DFT results

perovskite CaCsH3 (space group Pm-3m), ion: H, by: vacancy, directions: 1
functional: r²SCAN (on a learned potential's structures, which DFT didn't relax again where its forces were small, with any size correction from that potential's own relaxations)
migration barrier for vacancy-mediated H diffusion: 0.44 eV